DFT results

1. orthorhombic AgC$_{6}$F$_{5}$ (space group Cmcm): PET-MAD-S 1.6+D3(BJ) (machine-learned potential) E$_{f}$ -0.70 eV/atom